DFT results

At the HSE06 level, O vacancy in the vicinity of the a-In3GaZn2O8/a-Al2O3 interface (site with 2 Al and 2 Zn neighbors in amorphous Al2O3, 0.4 Å away from interface 2) (remark: one site in one model; one charge is only metastable; a lower structure may be missing; this method missed its lab check; includes rebonding) shows a vertical CTL (+1 → +2) referenced to the VBM of a-In3GaZn2O8 of 1.26 eV, a reorganization energy in the final charge state, q = +1 → +2 of 3.19 eV and a ΔQ = (Σ m_i ΔR_i²)^½ between charge states +2 and +1 of 10.4 amu^½ Å.
According to HSE06, interstitial oxygen near the interface between amorphous HfO2 and the underlying amorphous In3GaZn2O8 (1.0 Å into the amorphous HfO2 from interface 1, bonded to 1 In + 2 O at charge +2, bonded to 1 Hf + 1 In + 1 Zn at charge -2) (remark: one site in one model; this method missed its lab check; includes rebonding) has a vertical CTL (+1 → 0) referenced to the VBM of a-In3GaZn2O8 of 2.72 eV, a reorganization energy in the final charge state, q = +1 → 0 of 1.61 eV, a vertical CTL (0 → +1) referenced to the VBM of a-In3GaZn2O8 of -0.34 eV, a reorganization energy in the final charge state, q = 0 → +1 of 1.45 eV and a ΔQ = (Σ m_i ΔR_i²)^½ between charge states +1 and 0 of 7.1 amu^½ Å.